DFT results

CaAu₂Zn₂In (P3̄m1) / r2SCAN meta-GGA / imaginary part of the interband dielectric function at 3 eV: 9.1 / imaginary part of the interband dielectric function at 5 eV: 5.1
ScIn₂Ga (P4/mmm) / r2SCAN meta-GGA / stiffness matrix element C11: 121 GPa / stiffness matrix element C12: 47.2 GPa / stiffness matrix element C13: 48.0 GPa / stiffness matrix element C33: 102 GPa / stiffness matrix element C44: 23.0 GPa / stiffness matrix element C66: 28.1 GPa
ThCuIn (F4̄3m) / r2SCAN meta-GGA / CIE L*: 76 / a*: -3 / yellowness (b*): 4 / metric chroma C*_ab: 5
Mn₂FeAl (Pmmm) / r2SCAN meta-GGA / net magnetization: 0.0 Bohr magnetons per atom
KSr₂Cr₂F₁₁ (I4/mmm) / r²SCAN+U / splitting between the top valence band and the next same-spin band: 0.00 eV
Y₁₃Mg₂ (P1̄) / r2SCAN meta-GGA / N(E_F): 0.82 per eV per atom
FrCuCl₄ (C2/c) / HSE06 hybrid DFT / calculated VBM–CBM gap: 1.8 eV
NaLiHgTe2 (C2/m) / r²SCAN+rVV10 / effective hole mass along a direction 12° from the a axis: 0.18 m₀ / hole mass 12° off the ab-plane normal: 1.3 m₀ / b-axis hole effective mass: 2.5 m₀
La₂AuSn₈ (P4/mmm) / r2SCAN meta-GGA / DOS(E_F) (with SOC): 0.50 per eV per atom
SrMgPd5P2 (P4/mmm) / r2SCAN meta-GGA / strontium electric field gradient (V_zz): -2.84 ×10²¹ V/m² / η_Q(Sr): 0.00 / Sr NQCC (absolute value): 20.9 MHz / highest-frequency Sr NQR line: 3.49 MHz / magnesium electric field gradient (V_zz): 0.14 ×10²¹ V/m² / η_Q(Mg): 0.00
C30H24CuN6O10S2 (P-1) / r²SCAN+rVV10 / net magnetization: 0.0 Bohr magnetons per atom
Mo₄O₁₁ (Cc) / r²SCAN+U / mean Mo Bader volume: 9.9 Å3 / mean O Bader volume: 15.9 Å3
Au3Ge2Sb2 (C2/m) / r2SCAN meta-GGA / B_0: 73 GPa
C₆H₂₆N₄O₁₀S₂ (P1̄) / r²SCAN+rVV10 / m*_DOS (electrons): 1.4 m₀ / N_C (300 K): 4.2e+19 cm^-3 / energy separation to the next conduction band: 0.81 eV / effective mass of a hole (m*_h): 35 m₀ / hole DOS effective mass: 22 m₀ / valence band effective density of states N_v at 300 K: 2.6e+21 cm^-3
BaIr₅Si₃ (Cmcm) / r2SCAN meta-GGA / mean Ba Bader volume: 23.3 Å3 / mean Ir Bader volume: 19.8 Å3 / mean Si Bader volume: 10.4 Å3
SrAu₆Si₂ (P4/mmm) / r2SCAN meta-GGA / N(E_F): 0.26 per eV per atom
CaLaAu₂Sb₂ (P6₃/mmc) / r²SCAN+rVV10 / La NQCC (absolute value): 23.5 MHz / highest-frequency La NQR line: 5.03 MHz / antimony electric field gradient (V_zz): -16.7 ×10²¹ V/m² / η_Q(Sb): 0.00 / Sb NQCC (absolute value): 219 MHz / highest-frequency Sb NQR line: 65.8 MHz
Ba₈Bi₃PI₄ (R3̄m) / r²SCAN+rVV10 / per-atom electron population of the occupied P(3p) states: 5.0 / DOS-weighted average of E − E_VBM over occupied P 3p states: -0.79 eV / per-atom electron population of the occupied I(5p) states: 5.7 / DOS-weighted average of E − E_VBM over occupied I 5p states: -3.93 eV
La₂Mg₂Rh₄B (I4/mmm) / r2SCAN meta-GGA / imaginary part of the interband dielectric function at 3 eV: 12 / imaginary part of the interband dielectric function at 5 eV: 8.6
Ti₃Ru₄Sn (Pmmm) / r2SCAN meta-GGA / free-carrier plasma energy without interband screening: 2.20 eV / minimum principal-axis bare plasma energy ħω_p,min: 1.65 eV / lowest plasmon energy ħω_pl: 15.03 eV / absorptance averaged over the solar spectrum in the opaque limit: 44 % / daylight transmission at 10 nm thickness: 11 % / width of the hyperbolic region: 0.00 eV
Na₃Ca₂NbSe₆ (C2/m) / r²SCAN+rVV10 shifted to the HSE06 gap / static refractive index n(0): 2.81 / high-frequency dielectric constant: 7.88 / optical constant n at 589 nm: 2.93 / optical anisotropy Δn in the long-wavelength limit: 0.162 / birefringence (λ = 589 nm): 0.208 / direct absorption onset at α = 1 μm⁻¹: 1.56 eV
Li₃At₂Cl (Imm2) / r²SCAN+rVV10 / electron band mass: 0.33 m₀
Zr5Ga4 (P63/mcm) / r2SCAN meta-GGA / d_NN(Zr–Ga): 2.71 Å / NN Zr–Zr separation: 2.88 Å
La2YSb3 (Immm) / r²SCAN+rVV10 / imaginary part of the interband dielectric function at 3 eV: 11 / imaginary part of the interband dielectric function at 5 eV: 10